Simulation summary

melt-quenched amorphous InGaZnO4 (quench rate 3 K/ps), In atom (bonded to 6 O; 3.70 Å from the defect) at an O vacancy holding two H (charge +2; as one H on metal and a hydroxyl; the missing O was bonded to 2 In and 1 Ga; nearest metals Ga at 1.9 Å, In at 2.0 Å, In at 2.3 Å, Ga at 3.3 Å and Zn at 3.6 Å)
functional: r2SCAN
remark: such values missed their lab check, which had only other elements; a learned potential made the glass; the sign means little, as η is near 1
¹¹⁵In NQCC (C_Q): 238 MHz
quadrupolar asymmetry: 0.99